Computed values

bare W(100), one impact of a neutral 15 eV He atom, incident along the normal, on a line that passes 1.36 Å from W at the top and 1.23 Å from W 1.5 Å below the top, slab at 0 K, depths below the host's highest atom, negative above it
functional: r2SCAN molecular dynamics
remark: one trajectory, not a mean
distance from the projectile to the nearest atom at 16.3 fs: 1.32 Å
distance from the projectile to the nearest atom at 17.7 fs: 1.22 Å
distance from the projectile to the nearest atom at 27.6 fs: 1.42 Å
distance from the projectile to the nearest atom at 36.8 fs: 1.83 Å
distance from the projectile to the nearest atom at 42.1 fs: 2.23 Å
distance from the projectile to the nearest atom at 49.8 fs: 3.73 Å

rearranged form of amorphous SiO2 with F, one impact of a neutral 25 eV Ar atom, incident along the normal, aimed at a point 0.1 Å from the middle of the widest gap between the top atoms, on a line that passes 1.84 Å from F 0.5 Å below the top and 1.56 Å from O 1.2 Å below the top, slab at 0 K, depths below the host's highest atom, negative above it
functional: r2SCAN molecular dynamics
remark: one trajectory, not a mean; a learned potential made the glass
distance from the projectile to the nearest atom at 482.4 fs: 3.51 Å